monoclinic HfO2 in No. 14, S(O) defect, at the O site with 3 Hf neighbors (average distance 2.08 Å), spin moment 0 μB in the +6 charge state and 1 μB in the +5 charge state, with the +6 charge state in a metastable structure / HSE (remark: it has rearranged away from the named sites; the same atoms are lower as another defect; one charge is never the lowest (negative U); an unsure charge correction; the host also self-traps holes; such energies were too low in their lab check) / vertical photoionization energy for hole emission from charge state +6 3.73 eV
beta-Si3N4 in P63/m, interstitial Ti, net spin 2 μB at charge 0 and 1 μB at charge -1, in a metastable form at charge -1 / HISS (remark: one charge is never the lowest (negative U); such values missed their lab check) / vertical optical ionization energy, electron to the conduction band, initial charge state -1 0.86 eV / photon energy of vertical emission on hole capture at charge -1, if radiative 5.76 eV